B2NP, (11-20)-oriented slab, thickness t ≈ 7 Å (ordered-cell indices), Sb substitution at the outermost P sites; r2SCAN+D4; computed smallest direct gap: 1.114 eV
CoPtCu (#156); DFT (PBEsol); lattice constant a: 2.639 Å; lattice constant c: 6.266 Å; density: 13.95 g/cm³; mean distance to the nearest neighbour: 2.524 Å; shortest distance between two atoms: 2.486 Å
W2Mo2S7Se (#8), P-for-S substitution (site 4 of 7), 1/14 substitution; r2SCAN meta-GGA (remark: doubtful: it includes the strain energy of another functional's geometry); substitution energy: 1.89 eV
rock-salt hafnium carbide (#225), (110) facet, 4.9 Å thick; DFT (PBE); surface energy: 3.67 J/m² [observed: HfC (phase not stated): mean surface energy 1.825 J/m² (1773 K, multiphase equilibrium)]